DFT results

| Crystal | Symmetry | Method | Remark | Result |
|---|---|---|---|---|
| T2-MgAl2C2 | P-3m1 | derived from diffusion Monte Carlo on cohesion (with LDA's fixed nodes) and from the RPA on formation and cohesion (on r2SCAN's orbitals) | - | shortfall of the RPA's cohesive energy 0.25 eV per atom |
| Co3In3P4 | Pmn21 | r2SCAN+rVV10 | the magnetic order is undecided | largest atomic moment 0.26 μB; magnetisation 0.01 T; size of the spin polarisation at Fermi level 10 %; lead of parallel spins over the best other order 0.0 meV per magnetic atom |
| Cs4TlCl6 | P4/mnc | HSE06 hybrid DFT | - | computed band gap 0.90 eV |
| RuNb2O6 | Pbcn | PET-MAD, harmonic, on a structure that the potential relaxed and DFT didn't | - | lowest optical phonon at Γ (negative if imaginary) by a learned potential 78 cm⁻¹; highest phonon at Γ without the LO shift by a learned potential 731 cm⁻¹; lowest phonon among the waves that double the cell (negative if imaginary) by a learned potential 40 cm⁻¹; most imaginary phonon (negative, or 0 if there is none) by a learned potential 0 cm⁻¹; top of the phonon spectrum by a learned potential 745 cm⁻¹; mean phonon frequency by a learned potential 359 cm⁻¹ |
| Mg3SbN | P63/mmc | r2SCAN meta-GGA | - | formation energy -0.60 eV per atom |
| PuCuHg | Imma | r2SCAN meta-GGA | - | formation energy -0.19 eV per atom |
| NbNi2As3 | P63/mmc | r2SCAN+rVV10 | - | net magnetic moment 0.00 μB per atom |
| Nb3C | C2/m | r2SCAN meta-GGA | - | density 7.96 g/cm³; energy above competing phases 59 meV/atom; cohesive energy 7.11 eV/atom; states at Fermi level 0.62 per eV per atom |
| Y6RhO12 | R-3 | HSE06 hybrid DFT | - | computed band gap 1.41 eV |
| MnTcO3 | Pnma | r2SCAN meta-GGA | - | bulk modulus 202 GPa |
| MnScThO5 | Pc | r2SCAN+U | - | volume 12.3 Å³ per atom |
| Rh2Zn2H | Cmce | r2SCAN meta-GGA | - | bulk modulus 179 GPa |